First-principles data

With LDA+SOC, we obtain for Ni4PtFe3 [C2/m] (-4.5% (010) biaxial strain) a net magnetic moment of 1.30 μB per atom. With HSE12s, we obtain for CrAg2O2 [P-3m1] (++− spin pattern) a net magnetic moment of 0.20 μB per atom. With r2SCAN, we obtain for Ni3Pt3Co [Imm2] (in the CoAu3Ni3 lattice) a net magnetic moment of 0.81 μB per atom. With r2SCAN-L, we obtain for Gd2CN2O2 [P-3m1] a net magnetic moment of 2.00 μB per atom.